Computed values

When galaxite (manganese aluminum oxide) is calculated with hybrid DFT (HSE06), the band gap by HSE06 is 4.59 eV.